Computed values

* cubic MgHfCu4 (space group F-43m), substitutional Pt impurity at the Cu site (Pt_Cu), site fraction 1/16: DFT (LDA) (remark: doubtful: it includes the strain energy of another functional's geometry) substitution energy -1.35 eV
* monoclinic TiS3 (space group P2_1/m), substitutional Ir impurity at the S site (Ir_S) (site 2 of 3), site fraction 1/24: r2SCAN+D3(BJ) substitution energy 2.91 eV
* β-PbO2 (space group P42/mnm), Rh substituting for Pb, 1 in 8: MS0 (remark: doubtful: it includes the strain energy of another functional's geometry) substitution energy 0.19 eV
* fluorite-type PtSn2, substitutional Lu impurity at the Pt site (Lu_Pt), site fraction 1/8: DFT-HSE06 substitution energy 2.32 eV
* trigonal Zr6Bi2As (space group P31m), substitutional Hf impurity at the Zr site (Hf_Zr) (11-fold site), site fraction 1/18: r2SCAN+SOC (remark: doubtful: it includes the strain energy of another functional's geometry) substitution energy 0.48 eV
* tetragonal Nb3Si2 (space group P4/mbm), substitutional Sn impurity at the Nb site (Sn_Nb) (4-fold site), site fraction 1/18: DFT (LDA) substitution energy 1.74 eV
* tetragonal Co3CuAl4 (space group P4/mmm), substitutional Ge impurity at the Al site (Ge_Al) (13-fold site), site fraction 1/16: DFT-HSE06 (remark: doubtful: it includes the strain energy of another functional's geometry) substitution energy -0.66 eV
* tetragonal V4Cr3Ir (space group P4/mmm), substitutional Zr impurity at the vanadium site (Zr_V), site fraction 1/16: r2SCAN+SOC (remark: doubtful: it includes the strain energy of another functional's geometry) substitution energy 1.35 eV
* hexagonal Ru2B3 (space group P6_3/mmc), substitutional Os impurity at the Ru site (Os_Ru), site fraction 1/16: DFT-PBEsol substitution energy 0.19 eV
* orthorhombic KCdCl3 (space group Imma), substitutional Zn impurity at the Cd site (Zn_Cd), site fraction 1/6: DFT (LDA) (remark: doubtful: it includes the strain energy of another functional's geometry) substitution energy -0.10 eV
* tetragonal MnGaGe (space group P4/nmm), substitutional Cu impurity at the Ge site (Cu_Ge), site fraction 1/8: DFT-PBEsol substitution energy 0.25 eV
* CsNaC2 (space group Pbcm), N substituting for C (5-fold site), 1 in 16: DFT-r2SCAN substitution energy -0.47 eV
* tetragonal ScTiAl6 (space group P4/mmm), substitutional Si impurity at the Al site (Si_Al) (next to 8 Al, 2 Sc and 2 Ti), site fraction 1/24: DFT (LDA) (remark: doubtful: it includes the strain energy of another functional's geometry) substitution energy 0.32 eV
* PdAl2 (space group Fm-3m), Ag substituting for Pd, 1 in 8: DFT-r2SCAN substitution energy 1.81 eV
* chalcopyrite ZnGeAs2 (space group I-42d), Se substituting for Ge, 1 in 8: SevenNet-l3i5 (machine-learned potential) substitution energy 1.23 eV
* cubic CuSnBi (space group F-43m), substitutional Al impurity at the Sn site (Al_Sn), site fraction 1/8: DFT-r2SCAN (remark: doubtful) substitution energy -0.10 eV
* orthorhombic CoGaGe (space group Pnma), substitutional Fe impurity at the Co site (Fe_Co), site fraction 1/8: DFT-HSE06 substitution energy 1.05 eV
* PdGeS3 (space group C2/m), Bi substituting for Ge, 1 in 6: r2SCAN+rVV10 substitution energy 1.70 eV
* rhombohedral Y2GaTe (space group R-3m), substitutional Lu impurity at the Y site (Lu_Y), site fraction 1/14: DFT-HSE06 substitution energy 0.32 eV
* Nb2AlC MAX phase (space group P63/mmc), Pb substituting for Al, 1 in 8: DFT-HSE06 (remark: doubtful: it includes the strain energy of another functional's geometry) substitution energy 1.30 eV
* monoclinic Ti5PtZn2 (space group C2/m), substitutional In impurity at the Zn site (In_Zn), site fraction 1/8: PET-OMAD-S (machine-learned potential) substitution energy 0.10 eV
* hexagonal FrScSe2 (space group P6_3/mmc), substitutional Cs impurity at the Fr site (Cs_Fr), site fraction 1/8: DFT-PBEsol substitution energy -0.23 eV
* cubic TiMo3 (space group Fm-3m), substitutional Ta impurity at the Ti site (Ta_Ti), site fraction 1/8: DFT-HSE06 substitution energy -0.26 eV
* cubic PdTe2 (space group Pa-3), substitutional S impurity at the Te site (S_Te), site fraction 1/16: PET-OMAD-S (machine-learned potential) substitution energy 0.32 eV
* delta-WC, substitutional Zr impurity at the W site (Zr_W), site fraction 1/18: MS-PBEl (remark: doubtful: it includes the strain energy of another functional's geometry) substitution energy 0.95 eV
* rhombohedral Mg9LaY2 (space group R-3m), substitutional K impurity at the La site (K_La), site fraction 1/4: DFT-PBEsol substitution energy 1.01 eV
* trigonal HfZr3C2S2 (space group P3m1), substitutional Se impurity at the S site (Se_S) (next to 3 Hf and 3 Zr), site fraction 1/8: SevenNet-0 (machine-learned potential) substitution energy 0.69 eV
* tetragonal MgMoIr2 (space group P4/mmm), substitutional Fe impurity at the Mo site (Fe_Mo), site fraction 1/8: DFT-HSE06 substitution energy 0.52 eV
* Mg2SnSiN4 (space group P21), As substituting for N (site 4 of 4), 1 in 16: PET-OMat-S (machine-learned potential) substitution energy 2.32 eV
* Nb3B2 (space group P4/mbm), S substituting for B, 1 in 12: DFT-HSE06 substitution energy 0.15 eV
* trigonal WMoS3Se (space group P-3m1), substitutional P impurity at the Se site (P_Se), site fraction 1/6: HSE06+D3(BJ) (remark: doubtful: it includes the strain energy of another functional's geometry) substitution energy 1.46 eV
* gupeiite (Fe3Si), substitutional Ru impurity at the Si site (Ru_Si), site fraction 1/8: r2SCAN+rVV10 substitution energy 1.44 eV